C₁₂H₁₇FN₂O₃ (space group P1̄) was studied in r²SCAN+rVV10 shifted to the HSE06 gap, where its onset of direct absorption at 1 per μm equals 4.06 eV, its calculated onset above band gap equals 0.00 eV, its onset of direct absorption at 10 per μm equals 4.07 eV, its direct absorption at 589 nm equals 0.00 per μm and its efficiency of an ideal solar cell 0.5 μm thick by direct absorption equals 0.0 %. Y₆PTe₃S₂ (space group C2/m) was studied in r²SCAN+rVV10, where its states at the Fermi level equals 0.30 per eV per atom. Within r²SCAN, Y₄PdGe₃ (space group Pmm2) is found to have a states at the Fermi level per eV per atom of its element (Y 4d) of 0.81, a states at the Fermi level per eV per atom of its element (Pd 4d) of 0.15, a states at the Fermi level per eV per atom of its element (Ge 4s) of 0.010 and a states at the Fermi level per eV per atom of its element (Ge 4p) of 0.40. Within r²SCAN, Nb3C2As (space group P63/mmc) is found to have a volume of 13.3 Å³ per atom. YbAgBi (space group P6₃mc) was studied in r²SCAN+rVV10, where its mean Bader charge (Yb) equals 1.34 e, its mean Bader charge (Ag) equals -0.47 e and its mean Bader charge (Bi) equals -0.87 e. Ag₄HgF₁₂ (space group Immm) was studied in r²SCAN, where its volume equals 16.2 Å³ per atom. Within r²SCAN, Ti₃Si₄ (space group Cmcm) is found to have an elastic constant (C11) of 246 GPa, an elastic constant (C12) of 91.0 GPa, an elastic constant (C13) of 98.4 GPa, an elastic constant (C22) of 278 GPa, an elastic constant (C23) of 74.0 GPa and an elastic constant (C33) of 231 GPa. Within r²SCAN, SrInGe (space group C2/m) is found to have a permittivity at 633 nm (ε1) of 15 and a permittivity at 633 nm (ε2) of 27. Sr₂Cu₅Al₅ (space group Amm2) was studied in r²SCAN, where its unscreened plasma energy of free electrons equals 3.32 eV, its least unscreened plasma energy over polarisations equals 3.18 eV, its lowest plasmon equals 12.73 eV, its plasmonic quality −ε1/ε2 at 633 nm equals 0.04, its sunlight absorbed by an opaque piece equals 40 % and its daylight through a 10 nm film equals 20 %. Within r²SCAN+U shifted to the HSE06 gap, Ni(VO)2(PO4)2 (space group P21/c) is found to have a refractive index at 589 nm (along b) of 1.86, a refractive index at 589 nm (at 16° from a) of 1.87 and a refractive index at 589 nm (at 16° from c) of 2.11. Within r²SCAN+rVV10, La₅As₄Br (space group I4/m) is found to have a nearest neighbours (La–As) of 2.98 Å and a nearest neighbours (La–Br) of 3.08 Å. Within r²SCAN, HfTiCAs (space group P6̄m2) is found to have a unscreened plasma energy of free electrons of 4.06 eV, a least unscreened plasma energy over polarisations of 2.82 eV, a lowest plasmon of 20.39 eV, a sunlight absorbed by an opaque piece of 51 %, a daylight through a 10 nm film of 30 % and a width of hyperbolic range of 0.03 eV. KBr₇ (space group Cmcm) was studied in HSE06, where its calculated band gap equals 2.16 eV. Within r²SCAN+SOC, Sn₂SiS₄ (space group Cm) is found to have a valence spin splitting of 0.00 meV, a valence spin splitting coefficient α of 0.06 eV Å and a conduction spin splitting of 3 meV. Within r²SCAN, TaMnNi (space group Imma) is found to have a resistivity times mean free path along worst axis of 20.4 ×10⁻¹⁶ Ω m². Within r²SCAN, Co₂NiRh (space group Pmma) is found to have a field gradient Vzz (Ni) of 1.61 ×10²¹ V/m², a field gradient's asymmetry (Ni) of 0.69, a quadrupole coupling size (Ni) of 6.31 MHz, a highest NQR line (Ni) of 3.40 MHz, a field gradient Vzz (Rh) of -0.79 ×10²¹ V/m² and a field gradient's asymmetry (Rh) of 0.52. CaLaAgTe₂Se (space group Cmcm) was studied in r²SCAN+rVV10 shifted to the HSE06 gap, where its refractive index at long wavelengths equals 2.88, its electronic permittivity equals 8.28, its refractive index at 589 nm equals 3.41, its birefringence at long wavelengths equals 0.136, its birefringence at 589 nm equals 0.348 and its onset of direct absorption at 1 per μm equals 1.98 eV. Pd5Cu4Ga (space group P4/mmm) was studied in r²SCAN, where its states at the Fermi level per eV per atom of its element (Pd 4d) equals 0.18, its states at the Fermi level per eV per atom of its element (Cu 3d) equals 0.15, its states at the Fermi level per eV per atom of its element (Ga 4s) equals 0.041 and its states at the Fermi level per eV per atom of its element (Ga 4p) equals 0.27. Within r²SCAN+rVV10, Y₄BiAs₂Te (space group P2/m) is found to have an interband ε2 (3 eV) of 10 and an interband ε2 (5 eV) of 10. Pd₅SnSe (space group P4/mmm) was studied in r²SCAN, where its permittivity at 633 nm (ε1) equals -7.2 and its permittivity at 633 nm (ε2) equals 19. Within HSE06, CsEu₂F₈ (space group Cmmm) is found to have a calculated band gap of 0.00 eV. Within r²SCAN, CaTaIr₂Al (space group I4̄m2) is found to have a reflectance (450 nm) of 48 %, a reflectance (550 nm) of 44 %, a reflectance (633 nm) of 44 % and a reflectance (650 nm) of 43 %. Zr₄InC₂S (space group P6̄m2) was studied in r²SCAN, where its states at the Fermi level equals 0.21 per eV per atom. Within r²SCAN+rVV10, K₃PrDy₂Te₆ (space group C2/m) is found to have an electron density of states mass of 1.3 m_e, an effective density of conduction states at 300 K of 3.9e+19 per cm³, a distance to the next conduction band of 0.23 eV, a hole mass of 0.53 m_e, a hole density of states mass of 0.98 m_e and an effective density of valence states at 300 K of 2.4e+19 per cm³. Mg2Ga3 (space group P4/mbm) was studied in r²SCAN, where its resistivity times mean free path along worst axis equals 10.5 ×10⁻¹⁶ Ω m². Within r²SCAN+rVV10, FrTl₂IF₂ (space group P2₁/m) is found to have an energy of formation of -1.81 eV per atom. SrCaHgAs₂ (space group Cmc2₁) was studied in r²SCAN+rVV10, where its mean electron mass equals 0.13 electron masses. Within r²SCAN+rVV10, SrPdSnSb (space group Cmcm) is found to have a states at the Fermi level per eV per atom of its element (Sr 4d) of 0.29, a states at the Fermi level per eV per atom of its element (Pd 4d) of 0.26, a states at the Fermi level per eV per atom of its element (Sn 5s) of 0.12, a states at the Fermi level per eV per atom of its element (Sn 5p) of 0.42, a states at the Fermi level per eV per atom of its element (Sb 5s) of 0.042 and a states at the Fermi level per eV per atom of its element (Sb 5p) of 0.50. Within r²SCAN+rVV10 shifted to the HSE06 gap, LiGaBr4 (space group P21/c) is found to have a refractive index at long wavelengths of 1.85, an electronic permittivity of 3.43, a refractive index at 589 nm of 1.89, a birefringence at long wavelengths of 0.043, a birefringence at 589 nm of 0.047 and a Abbe number of 31. BaMgCu2 (space group P63/mmc) was studied in r²SCAN, where its reflectance (450 nm) equals 48 %, its reflectance (550 nm) equals 64 %, its reflectance (633 nm) equals 65 % and its reflectance (650 nm) equals 65 %. Within r²SCAN+U+rVV10, MnBr₄ (space group C2/c) is found to have a volume of 27.4 Å³ per atom. PbMnO(BO₃) (space group Pnma) was studied in r²SCAN+U, where its net moment equals 0.57 μB per atom.